DFT results

Within LAK, Y3MgO in Pm-3m is found to have a density of states within about 0.2 eV of the Fermi energy of 0.454 states/eV per atom.

HfNbRuZn in I4/mmm (+2.25% shear strain between [001] and [110]) was studied in GGA-PBEsol, where its density of states within about 0.2 eV of the Fermi energy equals 0.735 states/eV per atom, its energy relative to the unstrained structure equals 1.593 meV per atom and its shear stress τ equals 1.425 GPa.

Mn2B2Si in Cmmm (-0.8% isotropic strain within the (001) plane) was studied in SCAN+rVV10, where its density of states within about 0.2 eV of the Fermi energy equals 0.289 states/eV per atom, its energy relative to the unstrained structure equals 2.560 meV per atom and its half-trace of the in-plane stress tensor (compression negative) equals -5.710 GPa.

SnCuS3 in R-3 (uniaxial strain ε = -2.25% along [0001]) was studied in HSE06+D3(BJ), where its density of states within about 0.2 eV of the Fermi energy equals 0.520 states/eV per atom.

Y2IrNi3 in R-3m was studied in GGA-PBEsol, where its density of states within about 0.2 eV of the Fermi energy equals 0.909 states/eV per atom, its G_VRH equals 57.98 GPa, its E_Hill equals 154.6 GPa, its single-crystal elastic constant C11 equals 230.8 GPa, its single-crystal elastic constant C12 equals 121.4 GPa and its single-crystal elastic constant C13 equals 108.9 GPa.

NiTi2 in I4/mmm (+2.4% isotropic strain within the (001) plane) was studied in LDA, where its density of states within about 0.2 eV of the Fermi energy equals 0.708 states/eV per atom, its average Fermi velocity equals 3.617 10⁵ m/s, its energy relative to the unstrained structure equals 9.952 meV per atom and its half-trace of the in-plane stress tensor (compression negative) equals 5.100 GPa.

Within GGA-PBEsol, V3HfC4 in Pm-3m is found to have a density of states within about 0.2 eV of the Fermi energy of 0.531 states/eV per atom, a G_VRH of 203.6 GPa, an E_Hill of 495.6 GPa, a single-crystal elastic constant C11 of 622.6 GPa, a single-crystal elastic constant C12 of 126.6 GPa and a single-crystal elastic constant C44 of 178.4 GPa.

Within HISS, WTa in Pmm2 (remark: doubtful: the average over energy may be far from the value at the Fermi level itself, and can even change the other way) is found to have a density of states within about 0.2 eV of the Fermi energy of 0.682 states/eV per atom.